At the r2SCANh level, LuAl3C3 (#194) shows a net spin moment of 0.0 μB per atom. According to r2SCAN meta-GGA, Li3Zn(CO3)(PO4) (#4) has a volumetric mass density of 3.03 g/cm3, a ΔE vs. competing phases of 37 meV per atom and a crystal binding energy relative to isolated atoms of 5.00 eV per atom. At the r2SCAN+rVV10 level, Ni2TiTe3 (#11) shows a K0 of 36 GPa. At the DD-r2SCANH with spin-orbit coupling level, RuSi2 (#64) shows a calculated energy band gap of 1.0 eV.